- orthorhombic Co3Ge5Sb2O20 in Cmm2, orthorhombic: r²SCAN+U crystallographic density Dx 6.34 g cm⁻³, energy relative to competing phases 48 meV per atom
- BaTaO3 in P63/mmc: r²SCAN crystallographic density Dx 8.61 g cm⁻³, energy relative to competing phases 81 meV per atom, E_coh 6.81 eV per atom, N(EF) 0.20 per eV per atom
- monoclinic Ir2GeSb in P21/m, monoclinic: r²SCAN crystallographic density Dx 13.85 g cm⁻³, energy relative to competing phases 41 meV per atom, E_coh 5.46 eV per atom, N(EF) 0.19 per eV per atom
- Ba3V6O17(O2) in P1: r²SCAN crystallographic density Dx 3.95 g cm⁻³, energy relative to competing phases 39 meV per atom, E_coh 5.85 eV per atom